First-principles data

With rev-vdW-DF2, we obtain for C-adsorbed γ-TiAl(110), Al-terminated (in-plane cell area 1.37 nm²) (remark: not checked against measurements; the surface itself rearranges; lies above a mixture of thinner and denser layers in rev-vdW-DF2) a mean reaction energy per adsorbate for forming the adlayer from CH4(g) and H2(g), at 4.4 nm⁻² of 1.39 eV and a mean reaction energy per adsorbate for forming the adlayer from CH4(g) and H2(g), at 6.6 nm⁻² of 1.38 eV.
With PBEsol ΔSCF on r²SCAN+rVV10 geometries, we obtain for an N atom (bonded to 2 C and Ti, and to Mg of the surface; N-C 1.46 Å, N-Ti 2.05 Å, N-surface Mg 2.32 Å; one of 2 alike) of intact adsorbed Ti(NMe2)4 on clean MgO(100) slab (at a coverage of 0.71/nm²) (remark: not checked against measurements) a ΔBE(N 1s) vs. N bonded to 2 C and Ti in Ti(NMe2)4(g) of -0.48 eV.